DFT results

| Formula | Space group | Functional | Result |
|---|---|---|---|
| TaV₂W₃Mo₆ | #65 | r2SCAN | interband ε_2 at 0.5 eV 66; interband ε_2 at 0.75 eV 45; interband ε_2 at 1 eV 38; interband ε_2 at 1.25 eV 36; interband ε_2 at 1.5 eV 34; interband ε_2 at 2 eV 26 |
| Ru2NbIn | Fm-3m | r2SCAN | interband ε_2 at 3 eV 40; interband ε_2 at 5 eV 11 |
| SrPt₄In₆ | #121 | r2SCAN | interband ε_2 at 0.5 eV 14; interband ε_2 at 0.75 eV 11; interband ε_2 at 1 eV 9.7; interband ε_2 at 1.25 eV 9.5; interband ε_2 at 1.5 eV 17; interband ε_2 at 2 eV 20 |
| HfCo₄In | #216 | r2SCAN | interband ε_2 at 0.5 eV 39; interband ε_2 at 0.75 eV 45; interband ε_2 at 1 eV 43; interband ε_2 at 1.25 eV 36; interband ε_2 at 1.5 eV 39; interband ε_2 at 2 eV 30 |
| Sr₆Sn₂Ge | #189 | r2SCAN | interband ε_2 at 3 eV 8.7; interband ε_2 at 5 eV 4.6 |
| Ag₂ZnIn | #123 | r2SCAN | interband ε_2 at 0.5 eV 26; interband ε_2 at 0.75 eV 30; interband ε_2 at 1 eV 43; interband ε_2 at 1.25 eV 60; interband ε_2 at 1.5 eV 47; interband ε_2 at 2 eV 24 |
| La₃MgO | #44 | r2SCAN+rVV10 | interband ε_2 at 0.5 eV 51; interband ε_2 at 0.75 eV 34; interband ε_2 at 1 eV 36; interband ε_2 at 1.25 eV 30; interband ε_2 at 1.5 eV 22; interband ε_2 at 2 eV 16 |
| Mg4Au3Zn | P4/mmm | r2SCAN | interband ε_2 at 3 eV 2.8; interband ε_2 at 5 eV 2.8 |
| Mg₅Au₄Bi | #123 | r2SCAN | interband ε_2 at 3 eV 4.2; interband ε_2 at 5 eV 3.6 |
| CaVMnP₂ | #119 | r2SCAN | interband ε_2 at 3 eV 9.9; interband ε_2 at 5 eV 10 |
| ScPd₄Ga₃ | #166 | r2SCAN | interband ε_2 at 3 eV 11; interband ε_2 at 5 eV 7.2 |
| Ir₅In₆ | #71 | r2SCAN | interband ε_2 at 3 eV 11; interband ε_2 at 5 eV 7.8 |